Simulation summary

- Ca2Pt2Pd2P3 in No. 119: PET-MAD-S 1.6 (machine-learned potential) shear modulus (VRH average) 39.74 GPa, E_VRH 107.0 GPa, second-order elastic constant C11 185.6 GPa, second-order elastic constant C12 81.44 GPa, second-order elastic constant C13 74.64 GPa, second-order elastic constant C33 218.5 GPa
- KAuCdTe2 in No. 13: PET-MAD-S 1.6 (machine-learned potential) shear modulus (VRH average) 5.68 GPa, E_VRH 15.32 GPa, ν (Hill average) 0.349, longitudinal sound speed in the polycrystalline material 2.058 km/s, shear sound speed (polycrystalline) 0.991 km/s, Θ_D (elastic) 101.7 K
- Li2SnO3 in No. 36: MACE-MPA-0 (machine-learned potential) shear modulus (VRH average) 27.14 GPa, E_VRH 69.81 GPa, ν (Hill average) 0.286, longitudinal sound speed in the polycrystalline material 4.749 km/s, shear sound speed (polycrystalline) 2.599 km/s, Θ_D (elastic) 372.4 K
- Cr3Ni5 in No. 65: PET-OMat-S (machine-learned potential) shear modulus (VRH average) 95.23 GPa, E_VRH 239.3 GPa, ν (Hill average) 0.257, longitudinal sound speed in the polycrystalline material 5.903 km/s, shear sound speed (polycrystalline) 3.377 km/s, Θ_D (elastic) 499.7 K
- C15 TiCo2 in Fd-3m: EAM (force field) shear modulus (VRH average) 67.61 GPa, E_VRH 177.6 GPa, second-order elastic constant C11 229.3 GPa, second-order elastic constant C12 123.0 GPa, second-order elastic constant C44 79.42 GPa, ν (Hill average) 0.313
- Nb4B2GeSe in No. 187: MACE-MPA-0 (machine-learned potential) shear modulus (VRH average) 78.04 GPa, E_VRH 199.1 GPa, second-order elastic constant C11 242.6 GPa, second-order elastic constant C12 65.74 GPa, second-order elastic constant C13 123.2 GPa, second-order elastic constant C33 229.9 GPa
- TiCuNiGa in No. 216: PET-OMat-S (machine-learned potential) shear modulus (VRH average) 46.37 GPa, E_VRH 126.2 GPa, second-order elastic constant C11 173.0 GPa, second-order elastic constant C12 140.0 GPa, second-order elastic constant C44 89.77 GPa, ν (Hill average) 0.361
- SrRuS3 in No. 62: MACE-MPA-0 (machine-learned potential) shear modulus (VRH average) 20.39 GPa, E_VRH 56.08 GPa, ν (Hill average) 0.375, longitudinal sound speed in the polycrystalline material 4.669 km/s, shear sound speed (polycrystalline) 2.086 km/s, Θ_D (elastic) 257.3 K
- Pt3Ir2Co5 in No. 156: PET-OMat-S (machine-learned potential) shear modulus (VRH average) 80.02 GPa, E_VRH 215.1 GPa, second-order elastic constant C11 405.0 GPa, second-order elastic constant C12 169.7 GPa, second-order elastic constant C13 146.7 GPa, second-order elastic constant C33 344.5 GPa
- TlCdSbBr6 in P312: PET-OMAD-S (machine-learned potential) shear modulus (VRH average) 5.19 GPa, E_VRH 14.07 GPa, second-order elastic constant C11 29.66 GPa, second-order elastic constant C12 17.90 GPa, second-order elastic constant C13 12.38 GPa, second-order elastic constant C33 15.47 GPa
- ZrRuCuAl in No. 216: MACE-MPA-0 (machine-learned potential) shear modulus (VRH average) 31.58 GPa, E_VRH 88.95 GPa, second-order elastic constant C11 180.3 GPa, second-order elastic constant C12 152.6 GPa, second-order elastic constant C44 54.27 GPa, ν (Hill average) 0.408
- ScInCr2O8 in No. 164: r2SCAN shear modulus (VRH average) 20.68 GPa, E_VRH 52.51 GPa, second-order elastic constant C11 99.61 GPa, second-order elastic constant C12 47.20 GPa, second-order elastic constant C13 17.39 GPa
- YInOTe2 in No. 129: MACE-MPA-0 (machine-learned potential) shear modulus (VRH average) 18.25 GPa, E_VRH 46.06 GPa, second-order elastic constant C11 95.28 GPa, second-order elastic constant C12 33.91 GPa, second-order elastic constant C13 9.84 GPa, second-order elastic constant C33 35.77 GPa
- Zr3PtNiCuAl3 in No. 174: MACE-MPA-0 (machine-learned potential) shear modulus (VRH average) 49.24 GPa, E_VRH 131.2 GPa, second-order elastic constant C11 189.1 GPa, second-order elastic constant C12 86.10 GPa, second-order elastic constant C13 116.5 GPa, second-order elastic constant C33 154.2 GPa
- Au2SiS2Se in No. 44: PET-OMAD-S (machine-learned potential) shear modulus (VRH average) 16.51 GPa, E_VRH 46.01 GPa, ν (Hill average) 0.393, longitudinal sound speed in the polycrystalline material 3.590 km/s, shear sound speed (polycrystalline) 1.506 km/s, Θ_D (elastic) 182.4 K
- ordered Si0.5Ge0.5 in No. 58: r2SCAN shear modulus (VRH average) 63.56 GPa, E_VRH 152.7 GPa, ν (Hill average) 0.202, Vickers hardness (empirical model) 9.598 GPa, longitudinal sound speed in the polycrystalline material 6.586 km/s
- V8Ir in No. 139: PET-OMat-S (machine-learned potential) shear modulus (VRH average) 59.68 GPa, E_VRH 162.6 GPa, second-order elastic constant C11 305.2 GPa, second-order elastic constant C12 137.6 GPa, second-order elastic constant C13 146.9 GPa, second-order elastic constant C33 296.2 GPa
- CsMg2Cd2As3 in P4mm: PET-MAD-S 1.6+D3(BJ) (machine-learned potential) shear modulus (VRH average) 20.88 GPa, E_VRH 51.29 GPa, total-energy difference E − E_P-4m2 13.22 meV atom⁻¹, ν (Hill average) 0.228, longitudinal sound speed in the polycrystalline material 3.477 km/s, shear sound speed (polycrystalline) 2.063 km/s
- Sc4Ir2Mg in No. 166: PET-OMAD-S (machine-learned potential) shear modulus (VRH average) 27.45 GPa, E_VRH 75.81 GPa, second-order elastic constant C11 138.1 GPa, second-order elastic constant C12 95.61 GPa, second-order elastic constant C13 87.20 GPa, second-order elastic constant C33 140.9 GPa
- Nb3C in Cmcm: PET-OMat-S (machine-learned potential) shear modulus (VRH average) 81.46 GPa, E_VRH 217.3 GPa, ν (Hill average) 0.334, longitudinal sound speed in the polycrystalline material 6.308 km/s, shear sound speed (polycrystalline) 3.148 km/s, Θ_D (elastic) 429.4 K
- Ba3Tl2P4 in No. 15: SevenNet-0 (machine-learned potential) shear modulus (VRH average) 11.09 GPa, E_VRH 29.34 GPa, ν (Hill average) 0.323, longitudinal sound speed in the polycrystalline material 2.793 km/s, shear sound speed (polycrystalline) 1.428 km/s, Θ_D (elastic) 149.9 K
- Nb4ReMo in No. 65: PET-OMat-S (machine-learned potential) shear modulus (VRH average) 72.92 GPa, E_VRH 196.3 GPa, ν (Hill average) 0.346, longitudinal sound speed in the polycrystalline material 5.433 km/s, shear sound speed (polycrystalline) 2.635 km/s, Θ_D (elastic) 341.4 K
- CdHg5S2Te4 in P3m1: PET-OMat-S (machine-learned potential) shear modulus (VRH average) 13.21 GPa, E_VRH 35.33 GPa, second-order elastic constant C11 57.42 GPa, second-order elastic constant C12 26.10 GPa, second-order elastic constant C13 23.73 GPa, second-order elastic constant C33 63.25 GPa
- ordered In0.2Al0.8P0.8Sb0.2 in No. 44, on the lattice of InAl4P4As: PBEsol shear modulus (VRH average) 34.55 GPa, E_VRH 91.95 GPa, ν (Hill average) 0.331, longitudinal sound speed in the polycrystalline material 6.193 km/s, shear sound speed (polycrystalline) 3.114 km/s, Θ_D (elastic) 372.0 K